Calculated properties

Compound; Symmetry; System; Functional; Work function [eV]
MnBiO4; Cmmm, orthorhombic; (010) slab, 13.5 Å film; r2SCAN+rVV10; 6.1
Ba3Ag5; -; (110) film, about 9 Å thick, with La for the outermost Ba; r2SCAN; 2.9